DFT results

The (Zn_Ga–W_In) defect complex in Ga1 In1 O4 Zn1 (P2/m) (with its cations ordered, in its lowest form at each charge) was studied in DD-r2SCAN (remark: not checked against measurements), where its relaxation volume (charge +1, Fermi level at the valence band top) equals 3.5 Å³ and its relaxation volume (charge +1, Fermi level at the conduction band bottom) equals 7.2 Å³.
Al on Ni's site in Ni (Fm-3m) was studied in PBEsol (remark: the same calculation in RPBE missed its lab check), where its relaxation volume equals 1.9 Å³, its slope of the formation energy with tensile biaxial strain in the (111) plane equals -38 meV/% and its slope of the formation energy with tensile strain under uniaxial stress along [100] equals -7 meV/%.
Within r2SCAN, interstitial Si in zinc-blende GaP (F-43m) (in the lowest form on its migration path) (remark: a rival form or path lies close; not checked against measurements) is found to have a relaxation volume (charge +2, Fermi level at the valence band top) of 21.9 Å³ and a relaxation volume (charge +2, Fermi level at the conduction band bottom) of 15.8 Å³.
Within HSE06, a vacancy of In in zinc-blende InP (F-43m) (in its lowest form at each charge) is found to have a relaxation volume (charge -3, Fermi level at the valence band top) of -19.1 Å³, a relaxation volume (charge -3, Fermi level at the conduction band bottom) of -61.6 Å³, a slope of the formation energy with tensile biaxial strain in the (001) plane (charge -3, Fermi level at the valence band top) of 77 meV/% and a slope of the formation energy with tensile strain under uniaxial stress along [110] (charge -3, Fermi level at the valence band top) of 38 meV/%.